DFT results

Calculations on V on C's site in 4H-SiC (P63mc) (4H polytype, quasi-cubic (k) C site, charge +3, V relaxed off the site, like an interstitial beside a vacancy, no free-carrier scattering, 1e20 defects/cm³) with HSE06 (partly with r²SCAN force constants) + T-matrix and Boltzmann transport (remark: the same calculation in r2SCAN missed its lab check on dopants that give free carriers; the defect's scattering is probably a little low; from a small supercell, whose images affect the defect strongly) yield a 300 K lattice thermal conductivity k<sub>⊥c</sub> of 157 W/mK and a lattice thermal conductivity along the c axis at 300 K of 146 W/mK.